DFT results

At the r2SCAN+rVV10 level, TiCl4 on Mo(110) bearing a (2×1) half layer of O at threefold sites (molecular adsorption, coverage 0.89 nm⁻²) (remark: partly dissociated, with a bond stretched by over 18%; at best metastable, as a reacted form is lower in r2SCAN+rVV10) shows a deformation energy of the surface of 0.62 eV, an energy cost of distorting the adsorbate from its free geometry to its adsorbed geometry of 2.11 eV, an interaction energy of the deformed adsorbate and surface of -4.83 eV, a nonlocal vdW term of the adsorption energy of -0.69 eV, an adsorption-induced change in zero-point energy of 0.01 eV and a maximum harmonic frequency of the adsorbate of 464 cm-1.

At the r2SCAN+rVV10 level, CF4 on bare alpha-Al2O3(0001) (molecular adsorption, coverage 0.73 nm⁻²) shows a deformation energy of the surface of 0.07 eV, an energy cost of distorting the adsorbate from its free geometry to its adsorbed geometry of 0.11 eV, an interaction energy of the deformed adsorbate and surface of -0.63 eV, a nonlocal vdW term of the adsorption energy of -0.19 eV, an adsorption-induced change in zero-point energy of 0.02 eV and a maximum harmonic frequency of the adsorbate of 1321 cm-1.

At the r2SCAN+rVV10 level, Al(NMe2)3 adsorbed on Ru(0001), with a quarter layer of O in hcp hollows (2×2) (molecular adsorption, coverage 0.99 nm⁻²) shows a deformation energy of the surface of 0.17 eV, an energy cost of distorting the adsorbate from its free geometry to its adsorbed geometry of 1.11 eV, an interaction energy of the deformed adsorbate and surface of -4.56 eV and a nonlocal vdW term of the adsorption energy of -1.04 eV.

According to r2SCAN+rVV10, H2S on 1 ML CH3-capped Si(111) (one CH3 atop each top Si) (molecular adsorption, coverage 0.87 nm⁻²) has a deformation energy of the surface of 0.00 eV, an energy cost of distorting the adsorbate from its free geometry to its adsorbed geometry of 0.00 eV, an interaction energy of the deformed adsorbate and surface of -0.14 eV, a nonlocal vdW term of the adsorption energy of -0.08 eV, an adsorption-induced change in zero-point energy of 0.03 eV and a maximum harmonic frequency of the adsorbate of 2701 cm-1.

According to r2SCAN+rVV10, CF4 at the H-terminated 4H-SiC(0001) surface, one H atom per topmost Si (molecular adsorption, coverage 1.02 nm⁻²) has a deformation energy of the surface of 0.00 eV, an energy cost of distorting the adsorbate from its free geometry to its adsorbed geometry of 0.00 eV, an interaction energy of the deformed adsorbate and surface of -0.14 eV, a nonlocal vdW term of the adsorption energy of -0.12 eV, an adsorption-induced change in zero-point energy of 0.01 eV and a maximum harmonic frequency of the adsorbate of 1243 cm-1.

According to r2SCAN+rVV10, H2O2/β-Si3N4(0001) with 6.0 NH2 and 6.0 NH per nm² (molecular adsorption, coverage 0.67 nm⁻²) has a deformation energy of the surface of 0.30 eV, an energy cost of distorting the adsorbate from its free geometry to its adsorbed geometry of 0.06 eV, an interaction energy of the deformed adsorbate and surface of -1.09 eV, a nonlocal vdW term of the adsorption energy of -0.16 eV, an adsorption-induced change in zero-point energy of 0.07 eV and a maximum harmonic frequency of the adsorbate of 3112 cm-1.

According to r2SCAN+rVV10, CO adsorbed on amorphous InGaZnO4 with 6.9 OH per nm² (coverage 0.86 per nm², intact) (remark: one small patch, and a learned potential made the glass; the surface is metastable, as it has a lower form; at best metastable, as a reacted form is lower in r2SCAN+rVV10; a bond of the surface opens) has a deformation energy of the surface of 2.37 eV, an energy cost of distorting the adsorbate from its free geometry to its adsorbed geometry of 0.29 eV, an interaction energy of the deformed adsorbate and surface of -3.14 eV, a nonlocal vdW term of the adsorption energy of -0.17 eV, an adsorption-induced change in zero-point energy of 0.11 eV and a maximum harmonic frequency of the adsorbate of 1742 cm-1.

According to r2SCAN+rVV10, AlEt3 adsorbed on a free monolayer of MoS2, with one top S in 16 missing (molecular adsorption, coverage 0.72 nm⁻²) has a deformation energy of the surface of 0.00 eV, an energy cost of distorting the adsorbate from its free geometry to its adsorbed geometry of 0.15 eV, an interaction energy of the deformed adsorbate and surface of -0.97 eV and a nonlocal vdW term of the adsorption energy of -0.55 eV.

At the r2SCAN+rVV10 level, H2S adsorbed on the bare W2N(001) surface (tetragonal, β-Mo2N structure) (molecular adsorption, coverage 0.68 nm⁻²) (remark: the clean slab may have lower forms; the surface is metastable, as it has a lower form; at best metastable, as a reacted form is lower in r2SCAN+rVV10; a bond of the surface opens) shows a deformation energy of the surface of 0.08 eV, an energy cost of distorting the adsorbate from its free geometry to its adsorbed geometry of 0.01 eV, an interaction energy of the deformed adsorbate and surface of -1.26 eV, a nonlocal vdW term of the adsorption energy of -0.24 eV, an adsorption-induced change in zero-point energy of 0.08 eV and a maximum harmonic frequency of the adsorbate of 2596 cm-1.

According to r2SCAN+rVV10, Mo(CO)6 on the hydroxylated (-111) facet of monoclinic-phase ZrO2 bearing 4.5 bridging OH nm⁻² (molecular adsorption, coverage 0.75 nm⁻²) has a deformation energy of the surface of 0.03 eV, an energy cost of distorting the adsorbate from its free geometry to its adsorbed geometry of 0.03 eV, an interaction energy of the deformed adsorbate and surface of -0.78 eV and a nonlocal vdW term of the adsorption energy of -0.43 eV.

According to r2SCAN+rVV10, pyrrole adsorbed on bare Rh(111) (coverage 1.01 per nm², intact) has a deformation energy of the surface of 0.33 eV, an energy cost of distorting the adsorbate from its free geometry to its adsorbed geometry of 1.35 eV, an interaction energy of the deformed adsorbate and surface of -4.06 eV and a nonlocal vdW term of the adsorption energy of -0.61 eV.

At the r2SCAN+rVV10 level, hexafluoroacetylacetone (enol) adsorbed on bare TiN(100) (molecular adsorption, coverage 0.86 nm⁻²) (remark: at best metastable, as a reacted form is lower in r2SCAN+rVV10) shows a deformation energy of the surface of 0.92 eV, an energy cost of distorting the adsorbate from its free geometry to its adsorbed geometry of 2.52 eV, an interaction energy of the deformed adsorbate and surface of -6.78 eV and a nonlocal vdW term of the adsorption energy of -0.70 eV.

At the r2SCAN+rVV10 level, ZrCl4 adsorbed on bare InP(110) (coverage 0.68 per nm², intact) shows a deformation energy of the surface of 0.61 eV, an energy cost of distorting the adsorbate from its free geometry to its adsorbed geometry of 2.45 eV, an interaction energy of the deformed adsorbate and surface of -4.59 eV, a nonlocal vdW term of the adsorption energy of -0.45 eV, an adsorption-induced change in zero-point energy of 0.01 eV and a maximum harmonic frequency of the adsorbate of 376 cm-1.

According to r2SCAN+rVV10, MeSH adsorbed on amorphous HfO2 with 6.7 OH per nm² (molecular adsorption, coverage 0.84 nm⁻²) (remark: one small patch, and a learned potential made the glass) has a deformation energy of the surface of 0.13 eV, an energy cost of distorting the adsorbate from its free geometry to its adsorbed geometry of 0.01 eV, an interaction energy of the deformed adsorbate and surface of -1.00 eV, a nonlocal vdW term of the adsorption energy of -0.32 eV, an adsorption-induced change in zero-point energy of 0.05 eV and a maximum harmonic frequency of the adsorbate of 3146 cm-1.

At the r2SCAN+rVV10 level, NH3 adsorbed on H-terminated Ge(110), with one H on each top Ge atom (molecular adsorption, coverage 0.74 nm⁻²) shows a deformation energy of the surface of 0.01 eV, an energy cost of distorting the adsorbate from its free geometry to its adsorbed geometry of 0.00 eV, an interaction energy of the deformed adsorbate and surface of -0.17 eV, a nonlocal vdW term of the adsorption energy of -0.08 eV, an adsorption-induced change in zero-point energy of 0.03 eV and a maximum harmonic frequency of the adsorbate of 3585 cm-1.

According to r2SCAN+rVV10, atomic O adsorbed on fluorinated MgO(111), with 13.1 bridging F per nm² (1.09/nm² coverage) (remark: a bond of the surface opens) has a deformation energy of the surface of 3.38 eV, an interaction energy of the deformed adsorbate and surface of -3.90 eV, a nonlocal vdW term of the adsorption energy of -0.09 eV, an adsorption-induced change in zero-point energy of 0.11 eV and a maximum harmonic frequency of the adsorbate of 1121 cm-1.

At the r2SCAN+rVV10 level, atomic O adsorbed on bare Ag(111) (coverage 0.87 per nm²) shows a deformation energy of the surface of 0.12 eV, an interaction energy of the deformed adsorbate and surface of -3.59 eV, a nonlocal vdW term of the adsorption energy of -0.11 eV, an adsorption-induced change in zero-point energy of 0.06 eV and a maximum harmonic frequency of the adsorbate of 374 cm-1.

According to r2SCAN+rVV10, TaF5 on Si0.5Ge0.5(100)-(2×1):H, one H on every dimer atom (molecular adsorption, coverage 0.82 nm⁻²) (remark: one random arrangement of the alloy) has a deformation energy of the surface of 0.09 eV, an energy cost of distorting the adsorbate from its free geometry to its adsorbed geometry of 0.25 eV, an interaction energy of the deformed adsorbate and surface of -0.97 eV, a nonlocal vdW term of the adsorption energy of -0.29 eV, an adsorption-induced change in zero-point energy of 0.01 eV and a maximum harmonic frequency of the adsorbate of 700 cm-1.

According to r2SCAN+rVV10, NH adsorbed on the clean W(110) surface (molecular adsorption, coverage 0.88 nm⁻²) has a deformation energy of the surface of 0.11 eV, an energy cost of distorting the adsorbate from its free geometry to its adsorbed geometry of 0.02 eV, an interaction energy of the deformed adsorbate and surface of -6.30 eV, a nonlocal vdW term of the adsorption energy of -0.16 eV, an adsorption-induced change in zero-point energy of 0.18 eV and a maximum harmonic frequency of the adsorbate of 3483 cm-1.

At the r2SCAN+rVV10 level, HNEtMe adsorbed on α-cristobalite SiO2(101) with 4.9 single silanols per nm² (molecular adsorption, coverage 0.61 nm⁻²) (remark: at best metastable, as a reacted form is lower in r2SCAN+rVV10) shows a deformation energy of the surface of 0.65 eV, an energy cost of distorting the adsorbate from its free geometry to its adsorbed geometry of 0.03 eV, an interaction energy of the deformed adsorbate and surface of -1.67 eV and a nonlocal vdW term of the adsorption energy of -0.24 eV.

At the r2SCAN+rVV10 level, ZnEt2 adsorbed on a free monolayer of WSe2 (coverage 0.66 per nm², intact) shows a deformation energy of the surface of 0.00 eV, an energy cost of distorting the adsorbate from its free geometry to its adsorbed geometry of 0.01 eV, an interaction energy of the deformed adsorbate and surface of -0.52 eV and a nonlocal vdW term of the adsorption energy of -0.36 eV.

According to r2SCAN+rVV10, MeCHO adsorbed on bare RuO2(110) (coverage 0.85 per nm², intact) (remark: the slab's magnetism is unchecked; the slab's magnetism is probably much exaggerated) has a deformation energy of the surface of 0.78 eV, an energy cost of distorting the adsorbate from its free geometry to its adsorbed geometry of 2.16 eV, an interaction energy of the deformed adsorbate and surface of -4.77 eV and a nonlocal vdW term of the adsorption energy of -0.31 eV.

At the r2SCAN+rVV10 level, SiMe3Cl adsorbed on a free monolayer of WS2 (molecular adsorption, coverage 0.72 nm⁻²) shows a deformation energy of the surface of 0.00 eV, an energy cost of distorting the adsorbate from its free geometry to its adsorbed geometry of 0.00 eV, an interaction energy of the deformed adsorbate and surface of -0.36 eV and a nonlocal vdW term of the adsorption energy of -0.29 eV.

At the r2SCAN+rVV10 level, 1,2,4-triazole adsorbed on bare θ-TaN(0001), ending in Ta (coverage 1.12 per nm², intact) (remark: the surface is metastable, as it has a lower form) shows a deformation energy of the surface of 0.24 eV, an energy cost of distorting the adsorbate from its free geometry to its adsorbed geometry of 4.46 eV, an interaction energy of the deformed adsorbate and surface of -8.13 eV and a nonlocal vdW term of the adsorption energy of -0.55 eV.